First-principles data

Q: What does r2SCAN+rVV10 give for K₂HfS₃ (No. 193)?
A: The mass fraction released as S in the first step is 9.1 %.

Q: What does r2SCAN+rVV10 give for YAcS3 (Pnma)?
A: The mass fraction released as S in the first step is 2.3 %.

Task: estimate the r2SCAN+rVV10 result for ScInS2 (R-3m).
Answer: mass fraction released as S in the first step 7.2 %